DFT results

Compound & Case & Theory & Remark & log10 of the reaction rate per bond in 1/s from the Eyring equation at 80 °C with 1 M etchant \\
\hline
Si–F bond-breaking reaction of Si(SiH$_3$)$_3$–F, a cluster model for Si following halogen-based etching, with OH⁻(aq) & microsolvated by 6 extra waters, 1 mol/L etchant, associative route & r2SCAN-D4/SMD//B3LYP-D4 & this method missed its lab check; the change with temperature is unreliable & 9.8 \\